First-principles data

LAK on r2SCAN geometries predicts that a Ga atom (bonded to 4 O; 2.44 Å from the defect) at interstitial H (charge -1; as a hydroxyl; nearest metals Ga at 2.4 Å, Zn at 2.5 Å, Ga at 2.5 Å, Zn at 2.7 Å and Zn at 2.8 Å) in a-InGaZnO4 cooled at a rate of 3 × 10¹² K/s (remark: such values missed their lab check; a learned potential made the glass; it may ionize in a larger cell; metals trap two of the electrons, and in HSE06 such forms are almost never as stable as charge +1; includes a lasting rearrangement of the glass) has a quadrupole coupling C_Q of ⁷¹Ga of -21.8 MHz.